Computed values

KAg2TaSe4 [Ama2] was studied in r2SCAN+rVV10, where its magnetization M equals 0.00 μB/atom.